Calculated properties

According to r2SCAN+D3(BJ), substitutional Sb on the Pt site (site 1 of 2) in TiPt3Te8 (P-3m1, #164) (1 out of 12) has an a-axis lattice constant of 3.996 Å, a c-axis lattice parameter of 22.75 Å, a doped-site bond distance d_avg, averaged over the 6 nearest neighbours of 2.926 Å and a per-atom volume change ΔV/V0 of 2.014 %.
According to GGA-PBEsol, a (100)-oriented film of CaFeC (thickness t ≈ 12 Å (ordered-cell indices)) has an a-axis lattice constant of 3.424 Å, a lattice parameter b of 7.979 Å, a mean NN distance of 2.178 Å and a distance between the outermost atomic planes of 10.30 Å.